Calculated properties

Mn-Ni-Rh compound MnNi6Rh2 (C2/m, No. 12) by r²SCAN => electrons per atom (filled shells, Mn 3d) 5.6, band centre from the Fermi level (filled shells, Mn 3d) -2.60 eV, electrons per atom (filled shells, Ni 3d) 8.8, band centre from the Fermi level (filled shells, Ni 3d) -2.19 eV, electrons per atom (filled shells, Rh 4d) 8.4, band centre from the Fermi level (filled shells, Rh 4d) -2.93 eV
C15H10ClFO3S (P-1, No. 2) by r2SCAN+rVV10 => electrons per atom (filled shells, S 3p) 1.6, band centre from the valence band top (filled shells, S 3p) -7.30 eV, electrons per atom (filled shells, Cl 3p) 5.1, band centre from the valence band top (filled shells, Cl 3p) -3.03 eV, electrons per atom (filled shells, F 2p) 5.2, band centre from the valence band top (filled shells, F 2p) -5.94 eV
Hf-Ni-Al compound Hf2Ni3Al9 (C2/c, No. 15) by r²SCAN => electrons per atom (filled shells, Hf 5d) 3.4, band centre from the Fermi level (filled shells, Hf 5d) -2.71 eV, electrons per atom (filled shells, Ni 3d) 8.9, band centre from the Fermi level (filled shells, Ni 3d) -3.04 eV, electrons per atom (filled shells, Al 3p) 2.2, band centre from the Fermi level (filled shells, Al 3p) -4.47 eV
copper gold zinc germanide (CuAu4Zn2Ge) (R-3m, No. 166) by r²SCAN => electrons per atom (filled shells, Cu 3d) 9.8, band centre from the Fermi level (filled shells, Cu 3d) -2.67 eV, electrons per atom (filled shells, Au 5d) 9.7, band centre from the Fermi level (filled shells, Au 5d) -5.08 eV, electrons per atom (filled shells, Zn 3d) 10, band centre from the Fermi level (filled shells, Zn 3d) -7.95 eV
Ba-Zn-In compound Ba4Zn3In (Pmm2, No. 25) by r²SCAN => electrons per atom (filled shells, In 5p) 3.5, band centre from the Fermi level (filled shells, In 5p) -1.33 eV
barium manganese plutonium oxide (Ba3Mn2PuO9) (P-3m1, No. 164) by r2SCAN+U => electrons per atom (filled shells, Pu 5f) 4.8, band centre from the Fermi level (filled shells, Pu 5f) -2.18 eV, electrons per atom (filled shells, O 2p) 5.0, band centre from the Fermi level (filled shells, O 2p) -2.85 eV
lithium gold germanide (Li5Au5Ge2) (R-3m, No. 166) by r²SCAN => electrons per atom (filled shells, Au 5d) 9.7, band centre from the Fermi level (filled shells, Au 5d) -4.64 eV, electrons per atom (filled shells, Ge 4s) 1.6, band centre from the Fermi level (filled shells, Ge 4s) -8.93 eV, electrons per atom (filled shells, Ge 4p) 3.5, band centre from the Fermi level (filled shells, Ge 4p) -3.40 eV
Sr2CaAg (Pnma) by r²SCAN => electrons per atom (filled shells, Ag 4d) 9.9, band centre from the Fermi level (filled shells, Ag 4d) -5.06 eV
C22H28Br2N4O2PtS2 (P-1, No. 2) by r2SCAN+rVV10 => electrons per atom (filled shells, N 2p) 3.5, band centre from the valence band top (filled shells, N 2p) -6.26 eV, electrons per atom (filled shells, H 1s) 0.7, band centre from the valence band top (filled shells, H 1s) -5.75 eV, electrons per atom (filled shells, Pt 5d) 8.8, band centre from the valence band top (filled shells, Pt 5d) -1.80 eV
potassium silver lead chloride (K2AgPbCl5) (Cmc2_1, No. 36) by r2SCAN+rVV10 => electrons per atom (filled shells, K 3p) 6.0, band centre from the valence band top (filled shells, K 3p) -12.37 eV, electrons per atom (filled shells, Ag 4d) 9.9, band centre from the valence band top (filled shells, Ag 4d) -1.83 eV, electrons per atom (filled shells, Pb 6s) 2.0, band centre from the valence band top (filled shells, Pb 6s) -6.54 eV
La-Al compound LaAl2 (P6_3/mmc, No. 194) by r²SCAN => electrons per atom (filled shells, La 5d) 2.4, band centre from the Fermi level (filled shells, La 5d) -1.93 eV, electrons per atom (filled shells, La 4f) 0.2, band centre from the Fermi level (filled shells, La 4f) -1.22 eV, electrons per atom (filled shells, Al 3p) 2.0, band centre from the Fermi level (filled shells, Al 3p) -2.64 eV
Ni-Pt-Cu compound Ni3PtCu (C2/m, No. 12) by r²SCAN => electrons per atom (filled shells, Ni 3d) 8.8, band centre from the Fermi level (filled shells, Ni 3d) -1.90 eV, electrons per atom (filled shells, Pt 5d) 9.1, band centre from the Fermi level (filled shells, Pt 5d) -3.95 eV, electrons per atom (filled shells, Cu 3d) 9.8, band centre from the Fermi level (filled shells, Cu 3d) -2.71 eV
La4IrPtAg2 (P2/m) by r²SCAN => electrons per atom (filled shells, La 5d) 2.1, band centre from the Fermi level (filled shells, La 5d) -2.42 eV, electrons per atom (filled shells, La 4f) 0.2, band centre from the Fermi level (filled shells, La 4f) -2.39 eV, electrons per atom (filled shells, Ir 5d) 8.0, band centre from the Fermi level (filled shells, Ir 5d) -2.79 eV
potassium bismuth uranium sulfide (K3Bi3US8) (R-3m, No. 166) by r2SCAN+rVV10 => electrons per atom (filled shells, K 3p) 6.0, band centre from the valence band top (filled shells, K 3p) -14.10 eV, electrons per atom (filled shells, Bi 6s) 2.0, band centre from the valence band top (filled shells, Bi 6s) -10.53 eV, electrons per atom (filled shells, Bi 6p) 2.1, electrons per atom (filled shells, U 6d) 2.4
Cr-Pd-In compound Cr2Pd9In (P4/mmm, No. 123) by r²SCAN => electrons per atom (filled shells, Cr 3d) 4.8, band centre from the Fermi level (filled shells, Cr 3d) -1.80 eV, electrons per atom (filled shells, Pd 4d) 9.3, band centre from the Fermi level (filled shells, Pd 4d) -2.71 eV, electrons per atom (filled shells, In 5s) 1.1, band centre from the Fermi level (filled shells, In 5s) -5.99 eV
CrAsSe3 (Pnma, No. 62) by r2SCAN+rVV10 => electrons per atom (filled shells, Cr 3d) 4.7, band centre from the valence band top (filled shells, Cr 3d) -2.05 eV, electrons per atom (filled shells, As 4s) 1.9, band centre from the valence band top (filled shells, As 4s) -10.79 eV, electrons per atom (filled shells, As 4p) 2.8, electrons per atom (filled shells, Se 4p) 4.4
sodium gadolinium titanium oxide (NaGdTiO4) (Pbcm, No. 57) by r²SCAN => electrons per atom (filled shells, O 2p) 4.9, band centre from the valence band top (filled shells, O 2p) -1.93 eV
Mg-Au-In compound Mg8Au2In3 (Cmmm, No. 65) by r²SCAN => electrons per atom (filled shells, Au 5d) 9.8, band centre from the Fermi level (filled shells, Au 5d) -5.26 eV, electrons per atom (filled shells, In 5s) 1.5, band centre from the Fermi level (filled shells, In 5s) -5.51 eV, electrons per atom (filled shells, In 5p) 3.1, band centre from the Fermi level (filled shells, In 5p) -2.56 eV
nickel titanium tin sulfide (NiTiSnS3) (P2_1/m, No. 11) by r²SCAN => electrons per atom (filled shells, Sn 5p) 1.8, electrons per atom (filled shells, S 3p) 4.6, band centre from the valence band top (filled shells, S 3p) -4.09 eV
Y-Ni-Cu compound Y2Ni3Cu (P6_3/mmc, No. 194) by r²SCAN => electrons per atom (filled shells, Y 4d) 2.3, band centre from the Fermi level (filled shells, Y 4d) -2.50 eV, electrons per atom (filled shells, Ni 3d) 8.9, band centre from the Fermi level (filled shells, Ni 3d) -1.86 eV, electrons per atom (filled shells, Cu 3d) 9.7, band centre from the Fermi level (filled shells, Cu 3d) -3.36 eV
La3Rh4Ga4 (C2/m) by r²SCAN => electrons per atom (filled shells, Ga 4s) 1.2, band centre from the Fermi level (filled shells, Ga 4s) -6.65 eV, electrons per atom (filled shells, Ga 4p) 1.9, band centre from the Fermi level (filled shells, Ga 4p) -2.67 eV
Mg-Rh-Pd compound MgRhPd14 (Amm2, No. 38) by r²SCAN => electrons per atom (filled shells, Rh 4d) 8.3, band centre from the Fermi level (filled shells, Rh 4d) -2.37 eV, electrons per atom (filled shells, Pd 4d) 9.3, band centre from the Fermi level (filled shells, Pd 4d) -2.61 eV
calcium lanthanum indium carbide (CaLa2InC) (P4/mmm, No. 123) by r²SCAN => electrons per atom (filled shells, La 5d) 2.1, electrons per atom (filled shells, La 4f) 0.2, band centre from the Fermi level (filled shells, La 4f) -0.83 eV, electrons per atom (filled shells, In 5s) 1.3, band centre from the Fermi level (filled shells, In 5s) -4.77 eV, electrons per atom (filled shells, In 5p) 2.6
KWO2F3 (Imma, No. 74) by r²SCAN => electrons per atom (filled shells, K 3p) 6.0, band centre from the valence band top (filled shells, K 3p) -11.07 eV, electrons per atom (filled shells, W 5d) 3.0, band centre from the valence band top (filled shells, W 5d) -3.99 eV, electrons per atom (filled shells, O 2p) 4.7, band centre from the valence band top (filled shells, O 2p) -1.76 eV